| Compound | Symmetry | Case | Functional | Remark | Result |
|---|---|---|---|---|---|
| WFe2 | P63/mmc | (10-10) surface, ending in half a plane of Fe over 2 Fe and W2Fe | r2SCAN | - | work function φ 4.26 eV |
| Ba2MgAs2 | Cmc21 | Mg vacancy, in the growth that favours it most | r2SCAN+rVV10 with HSE06 band edges | - | defect formation energy E^f for a mid-gap Fermi level 1.20 eV |
| ZrTe2 | P63mc | - | r2SCAN+rVV10 | - | layer thickness z_max − z_min from atomic coordinates 3.53 Å; relaxation strain of the exfoliated layer 0.2 %; center-to-center distance between adjacent layers in the bulk 6.88 Å; shortest interlayer contact 4.05 Å |
| TiGeSi(110) surface | Cmcm, #63 | Ti termination above Si | r2SCAN | - | work function φ 3.54 eV |
| AgNa3O2 | Ibam, #72 | C-for-O substitution (C_O) | HSE06 | - | (+1/0) defect level above the top of the valence band 1.06 eV; (+1/0) defect level below the bottom of the conduction band 1.21 eV |
| CuLaBaS3(100) surface | Pnma, #62 | a half-occupied layer of Cu termination above S, Ba, S, S, La, La, S, S, Ba, S and 2 Cu, from the bulk band edges | r2SCAN | - | E_vac − E_CBM 3.04 eV |
| C14H8AgN5(13-1) surface | C2/c, #15 | NH termination above H, H, NH and 2 H | r2SCAN+rVV10 | - | E_surf 0.18 J m-2 |
| tetradymite-type Bi2Te2Se | R-3m, #166 | N-for-Te substitution (N_Te) | r2SCAN+rVV10 with HSE06 band edges | - | (0/-1) defect level above the top of the valence band 0.00 eV; (0/-1) defect level below the bottom of the conduction band 0.70 eV |
| Y6TeO12 | R-3, #148 | N-for-O substitution (N_O), site 18f at 0.04 0.18 0.89 | r2SCAN with HSE06 band edges | - | full width at half maximum of the emission band at 300 K for electron capture at charge 0 0.63 eV |
| Bi4Cu3La3 | I-43d, #220 | Cu self-interstitial (Cu_i) | r2SCAN+rVV10 with HSE06 band edges | - | (+1/0) defect level above the top of the valence band 0.53 eV; (+1/0) defect level below the bottom of the conduction band 0.01 eV |
| cobalt tetraborate(001) surface | Cmcm, #63 | a half-occupied layer of O termination above a half-occupied layer of B, a half-occupied layer of O and CoB2O3, from the bulk band edges | HSE06 | - | E_vac − E_CBM 2.40 eV |
| ZnBaAsF | P4/nmm, #129 | O-for-F substitution (O_F) | HSE06 | - | (0/-1) defect level above the top of the valence band 0.04 eV; (0/-1) defect level below the bottom of the conduction band 0.97 eV |
| 21R-silicon carbide | R3m, #160 | C self-interstitial (C_i) | r2SCAN with HSE06 band edges | - | ZPL energy for hole capture by the 0 charge state 1.59 eV; Franck–Condon shift for hole capture at charge 0 0.38 eV; mean phonon energy E_ph for capture of a hole by the 0 charge state 117 meV; lower-bound Huang-Rhys factor for capture of a hole by the defect with charge 0 3.3; classical nonradiative hole-trapping barrier (defect charge 0 before capture) 0.96 eV; peak emission energy E_em for hole capture at charge 0 (if radiative) 1.21 eV |
| Na3In2(PO4)3 | C2/c | (100) surface, ending in O over O and Na3P, from the bulk band edges | r2SCAN | - | VBM depth below vacuum 7.56 eV |
| BS2 | P21/c | self-trapped hole | r2SCAN+rVV10 | no self-trapped carrier was found | E_ST 0.00 eV |
| C14H28Cu2O20(010) surface | P-1, #2 | H (out of HO) termination above H, H (out of H2O), HO (out of H2O), O (out of HO) and H, from the bulk band edges | HSE06 | - | E_vac − E_CBM 2.70 eV |
| NiZnP4O12(100) surface | C2/c, #15 | O (out of PO) termination above a half-occupied layer of Ni, O, P (out of PO) and O, from the bulk band edges | r2SCAN+U | - | E_vac − E_CBM 4.12 eV |
| ordered Hf0.5Zr0.5O2 | Pc, #7 | Ga–Si complex (Ga_Hf–Si_Hf), an ordered alloy | HSE06 | some electrons of Ga_Hf–Si_Hf(-3) may be the host's own; some electrons of Si_Hf(-2) may be the host's own | binding energy (Ga_Hf′ + Si_Hf′′ -> (Ga_Hf–Si_Hf)′′′, energy cost of separating the pair) 0.20 eV |
| AgZn3InS5 | P1 | Al on Zn's site, site 1a at 0.5 0.94 0.79, in the growth that favours it most | r2SCAN with HSE06 band edges | further charges may be stable | formation energy in the +1 charge state with the Fermi level at the valence band maximum -1.17 eV; formation energy in the -1 charge state with the Fermi level at the valence band maximum 3.94 eV |
| Gd2S3-type yttrium oxide | Pnma, #62 | C-for-O substitution (C_O), site 4c at 0.13 0.25 0.78 | r2SCAN with HSE06 band edges | further charges may be stable | FWHM at 300 K of the luminescence from hole capture by a centre of charge +1 0.65 eV |
| monoclinic zirconia | - | La–Ta complex (La_Zr–Ta_Zr) | HSE06 | the host may rearrange around La_Zr–Ta_Zr(+2) | (+2/+1) defect level above the top of the valence band 0.31 eV; (+2/+1) defect level below the bottom of the conduction band 4.90 eV |
| YAB (YAl3(BO3)4) | R32 | Zr on Y's site, in the growth that favours it most | r2SCAN with HSE06 band edges | - | formation energy in the +1 charge state with the Fermi level at the valence band maximum -3.22 eV; formation energy in the 0 charge state with the Fermi level at the valence band maximum 1.52 eV; formation energy in the -1 charge state with the Fermi level at the valence band maximum 7.98 eV; formation energy in the -2 charge state with the Fermi level at the valence band maximum 14.50 eV; formation energy in the -3 charge state with the Fermi level at the valence band maximum 21.71 eV |
| orthorhombic calcium zirconate | - | interstitial H (H_i), in the growth that favours it most | r2SCAN with HSE06 band edges | - | formation energy in the +1 charge state with the Fermi level at the valence band maximum -2.12 eV; formation energy in the -1 charge state with the Fermi level at the valence band maximum 6.33 eV |
| Ag3VSe3S | R3m | (0001) surface, ending in V over 3 Se, from the bulk band edges | r2SCAN+rVV10 | - | E_vac − E_CBM 4.16 eV |